Calculated properties

gaseous RuMe, name: methylruthenium; ωB97X-D3(BJ); charge on the Ru atom from Hirshfeld population analysis (HPA) 0.23 e; Hirshfeld charge of the methyl ligand -0.23 e; Hirshfeld spin population on the Ru atom 2.93; Hirshfeld spin population on CH₃ 0.07